At the DFT-PBE level, a PtSeTe(11-20) slab in P3m1 (film thickness 9.8 Å) (remark: doubtful: it includes the strain energy of another functional's geometry) shows a surface energy per unit area of 0.8 J m⁻².